| Formula | Space group | System | Theory | Remark | Result |
|---|---|---|---|---|---|
| pair of neutral Co and Kr atoms in vacuum | - | lowest electronic state found, the interaction energy over the bare nuclei's repulsion | scalar-relativistic r2SCAN | not checked against measurements | screening function (0.6 Å apart) 0.0377; screening function (0.7 Å apart) 0.0257; screening function (0.8 Å apart) 0.0171 |
| transfer of the CH$_3$NC(CH$_3$)NCH$_2$ ligand from adsorbed Ir(CH$_3$NC(CH$_3$)NCH$_2$) to the Ir(111) surface, giving Ir* and CH$_3$NC(CH$_3$)NCH$_2$* | - | - | r2SCAN+rVV10//rev-vdW-DF2 | the same calculation in rev-vdW-DF2 missed its lab check | activation barrier from the adsorbed reactant 0.90 eV |
| bare W(110) | - | Si atom (in SiH2; bonded to 2 H, and to 3 W of the surface) of the adsorbed product of the step SiH4 → SiH3* + H*, coverage 0.88 per nm² | RPBE ΔSCF on r2SCAN+rVV10 geometries | not checked against measurements; the product may have lower forms | core-level Si 2p3/2 binding-energy shift (relative to Si bonded to 4 H in gaseous SiH4, after adding the adsorbate-free surface's work function) -2.70 eV |
| Mo(NH)F$_6$* → Mo(NH)F$_5$* + F* on the Mo/N-terminated β-Mo$_2$N(001) surface | - | - | harmonic transition-state theory on rev-vdW-DF2 | this method missed its lab check on barriers | log10 of the forward rate constant in s⁻¹ (200 °C) 11.4; log10 of the forward rate constant in s⁻¹ (300 °C) 11.7; log10 of the forward rate constant in s⁻¹ (400 °C) 11.8; log10 of the backward rate constant in s⁻¹ (300 °C, per site at unit coverages) -0.9 |
| low-density amorphous structure of InGaZnO$_4$ at 4.75 grams per cubic centimetre | - | O atom (bonded to 2 In and 2 Zn at 2.00 to 2.24 Å), defect-free, quenched sample 2 | r²SCAN | such values missed their lab check; a learned potential made the glass; the sign means little, as η is near 1 | quadrupole coupling C_Q of ¹⁷O 3.45 MHz; field-gradient asymmetry η 0.94 |
| Pca2_1 HfO$_2$ (101) slab in vacuum (8 cation layers) | - | polar axis c, with 1 × (OH⁻ added on the positive face and H⁺ added on the negative face) per 36 Å² cell | HSE06 on r2SCAN+rVV10 geometries | not checked against measurements | surface energy (mean of both faces, relative to the crystal and free H2O at 0 K) 1.2 J/m2; energy relative to the bulk monoclinic (P21/c) phase and free H2O at 0 K 426.7 meV per cation; energy of the crystal that it was cut from relative to the bulk monoclinic (P21/c) phase 72.4 meV per cation; energy change from the bare film (per pair of charges put on the faces, taking up H2O, negative if favorable) -3.070 eV |
| the aqueous cleavage of the Sn-O bond of Sn(CH3)(OH)2-OSn(OH)2CH3 (a cluster model of a tin-oxo resist) by HBr | - | 3 further explicit waters, etchant at 1 mol/L, its parts already together, a path on which the metal first binds the new group | ωB97M-V/SMD//B3LYP-D4 | this method missed its lab check; no saddle was found, so a constrained structure stands in for it; includes the metal's uptake of water; the metal may hold too few waters; forms with a further bridge, which can be much lower, were left out | electronic energy of the second transition state relative to the separated reactants (Sn-O breaks) -81.1 kJ/mol |
| cadmium(II) telluride (CdTe) | F$\bar{4}$3m | lithium interstitial at an intrinsic-type stacking fault with (111) fault plane, charge +1 | r²SCAN | - | Bader charge of Li (on the lowest site in the fault) 0.90 e; distance from Li to its nearest atom (on the lowest site in the fault) 2.884 Å; Bader charge of Li (far from the fault) 0.89 e; distance from Li to its nearest atom (far from the fault) 2.829 Å |